coherently strained Ni film on fcc-Co(111) / RPBE (remark: the same calculation in r2SCAN+rVV10 missed its lab check on wetting) / layer 1 addition energy per atom, relative to the equilibrium bulk metal (negative: wets): -0.12 eV / film growth energy per atom for monolayer 2, referenced to the relaxed bulk metal: 0.03 eV / film growth energy per atom for monolayer 3, referenced to the relaxed bulk metal: 0.01 eV / energy per unit area to cover the bare substrate with one monolayer taken from the bulk metal: -0.34 J/m^2 / Eb(1 ML) = (E_slab + N E_atom − EML/slab)/N: 4.25 eV / E_buried − E_overlayer per film atom, for the first monolayer under the top substrate layer: 0.17 eV
pseudomorphic Fe on Ta(110) / DFT (PBEsol) (remark: the same calculation in r2SCAN+rVV10 missed its lab check on wetting) / layer 1 addition energy per atom, relative to the equilibrium bulk metal (negative: wets): 0.20 eV / film growth energy per atom for monolayer 2, referenced to the relaxed bulk metal: 0.26 eV / film growth energy per atom for monolayer 3, referenced to the relaxed bulk metal: 0.47 eV / energy per unit area to cover the bare substrate with one monolayer taken from the bulk metal: 0.42 J/m^2 / Eb(1 ML) = (E_slab + N E_atom − EML/slab)/N: 5.46 eV / E_buried − E_overlayer per film atom, for the first monolayer under the top substrate layer: 0.00 eV